Computed values

PET-MAD-S 1.6+D3(BJ) (machine-learned potential) run on La4SeS3At4 (Cm) finished: bulk modulus = 21 GPa
SevenNet-l3i5 (machine-learned potential) run on RbCdInI₆ (P312) finished: lowest optical phonon at the zone centre (negative if imaginary) = 23.36 cm⁻¹
mBEEF run on LaIr₂Zn₂B (P4/mmm) finished: calculated band gap = 0.0 eV
r2SCAN+SOC run on Y₆SbAs₃Se₂ (C2) finished: formation energy = -1.9 eV/atom
SevenNet-l3i5+D3(BJ) (machine-learned potential) run on SO₃ (P2₁/c), +2.25% biaxial strain in the (001) plane, other dimensions held finished: lowest optical phonon at the zone centre (negative if imaginary) = 36.23 cm⁻¹
r2SCAN+D3(BJ) run on ZnBiI (Cmcm), -0.8% uniaxial strain along [001] finished: volume = 36 Å³/atom
r2SCAN meta-GGA run on ZnAlBO₄ (I4̄), +0.8% biaxial strain in the (001) plane finished: volume = 10 Å³/atom
DFT (PBEsol) run on ordered Ba₁.₅Sr₀.₅SnS₄ (C2) finished: static dielectric constant = 11
vdW-DF3-opt2 run on ScYInGa (P4mm) finished: calculated band gap = 0.0 eV
DFT (PBEsol) run on HfAlC₂ (P4/mmm), +2.4% uniaxial strain along [001], other dimensions held (remark: without LO-TO splitting) finished: highest zone-center phonon frequency = 600 cm-1
HSE06 hybrid DFT run on MnCoNiTl (F-43m) finished: lowest optical phonon at the zone centre (negative if imaginary) = 154.2 cm⁻¹
PET-OMAD-S (machine-learned potential) run on CdZn₂S₂Se (Cmc2₁) finished: mean lattice thermal conductivity at 300 K = 8.179 W/(m K), mean lattice thermal conductivity at 300 K with a single isotope of each element = 8.472 W/(m K)